formula; system; method; remark; result
3C-carborundum; Ni_{Si} defect, 3C polytype, charge +1, spin 1/2, about C3v symmetry; PBEsol on HSE06 geometries; -; "total carbon spin population 0.51 electrons; total nickel spin population 0.39 electrons; total silicon spin population 0.11 electrons"
baddeleyite-type hafnium(IV) oxide; C_{O}-Ti_{Hf} complex, charge -1, spin 1/2, on the O site with 4 Hf at a mean 2.20 Å, about C1 symmetry; HSE; this charge is never the stable one; "total carbon spin population 0.71 electrons; total hafnium spin population 0.12 electrons; total oxygen spin population 0.20 electrons; total titanium spin population -0.03 electrons"